Computed values

| formula | space group | method | remark | result |
|---|---|---|---|---|
| SrFe$_2$ZrO$_6$ | P4/mmm | SevenNet-0 (machine-learned potential) | without LO-TO splitting | highest optical phonon frequency at Γ 728 cm^-1 |
| Hf$_3$NbTi$_2$N$_6$ | C2/m | PET-OMAD-S (machine-learned potential) | - | formation energy -1.81 eV per atom |